Simulation summary

[PET-OMat-S (machine-learned potential)] Cd5MgSe4Te2 (space group No. 156): cell volume per atom = 31.5 Å3/atom
[HSE] BaPt3 (space group No. 166): lowest optical phonon frequency at Γ (imaginary shown as negative) = 18.94 cm-1
[PET-MAD-S 1.6 (machine-learned potential)] Ga3BN4 (space group No. 186): enthalpy of mixing ΔH_mix from the P63mc end members GaN and BN = 152.6 meV/atom
[r²SCAN+rVV10] Rb2LiBi (space group No. 63) (remark: doubtful: it includes the strain energy of another functional's geometry): ΔEf = -0.54 eV atom⁻¹